Crystal	System	Theory	Remark	Result
silanol-terminated SiO2 (α-cristobalite, (101) face) with 4.9 single ≡Si–OH sites per nm²	Cl atom (in Cl3H2Hf2O3; bonded to Hf; accepting an H bond from O; one of 3 alike) of the adsorbed product of the step Hf-O-H* + HfCl4 → Hf-O-HfCl3* + HCl (earlier: HfCl4 binds at O-H and loses Cl as HCl, then H2O replaces the grafted group's Cl with OH, releasing HCl (three times)), coverage 0.61 per nm²	r2SCAN+rVV10	the product may have lower forms	bond length Cl-Hf 2.41 Å; hydrogen-bond length from H to its acceptor (accepted from O) 2.43 Å; height above the adsorbate-free surface's top heavy atom 2.0 Å
hydroxylated monoclinic HfO2 (-111) facet with 2.3 terminal OH and 2.3 μ-OH groups per nm²	Cl atom (bonded to Hf, and to Hf of the surface; accepting an H bond from O; one of 2 alike) of intact adsorbed HfCl4, coverage 0.76 per nm²	r2SCAN+rVV10	partly dissociated, with a bond stretched by over 18%; at best metastable, as a reacted form is lower; a bond of the surface opens	bond length Cl-Hf 2.79 Å; bond length Cl-Hf (to the surface) 2.56 Å; hydrogen-bond length from H to its acceptor (accepted from O) 2.30 Å; height above the adsorbate-free surface's top heavy atom 0.6 Å